PBEsol predicts that rhombohedral B5P2As2Sb (space group R3m, #160) (remark: without LO-TO splitting) has a highest zone-center phonon of 794 cm⁻¹. PBEsol gives monoclinic CrCoNi3 (space group Cm, #8) a volume of 10.4 Å³ per atom.